First-principles data

Within PET-OMat-S (machine-learned potential), Ca₂MnS₃ (C2/m) is found to have a K0 of 65 GPa. AlCu₄GaO₇ (P6₃/mmc) was studied in SevenNet-0 (machine-learned potential), where its K0 equals 144 GPa. Within DFT-r2SCAN, YAuSi (P63/mmc) (on the lattice of YCuSi) is found to have a K0 of 164 GPa. Within MACE-MPA-0 (machine-learned potential), Ru2CoAl3 (P4/mmm) is found to have a K0 of 188 GPa. CsCl-type AlIr was studied in PET-OMat-S (machine-learned potential), where its K0 equals 229 GPa. Within SevenNet-l3i5+D3(BJ) (machine-learned potential), AlCuSSe (Pc) (P1 ordering, 50% unlike pairs) is found to have a K0 of 77 GPa. Ac2SiI2 (P-3m1) was studied in rev-vdW-DF2, where its K0 equals 22 GPa. AsISr₂ (R3̄m) was studied in HISS, where its K0 equals 29 GPa. Within DFT-PBEsol, CuPt-ordered InP₀.₅As₀.₅ is found to have a K0 of 61 GPa. Co₃V₂ (Cmcm) was studied in PET-OMat-S (machine-learned potential), where its K0 equals 195 GPa. CdCl₄Ge (C2/m) was studied in rev-vdW-DF2, where its K0 equals 21 GPa. CW₃ (Pnma) (at the lattice parameters of Cr₃C) was studied in DFT-r2SCAN, where its K0 equals 1029 GPa. zinc-blende OSr was studied in DFT-PBEsol (remark: doubtful), where its K0 equals 66 GPa. When OSr (Fm-3m) is measured, the bulk modulus is 90.6 GPa (isothermal, powder XRD compression). Within MACE-MPA-0 (machine-learned potential), CrTaV₈ (C2/m) is found to have a K0 of 187 GPa. Within PET-OMat-S (machine-learned potential), FeGe₂O₆Zn (R3) is found to have a K0 of 156 GPa. Within BEEF-vdW, AlAsGa₂P₂ (I4/mmm) is found to have a K0 of 79 GPa.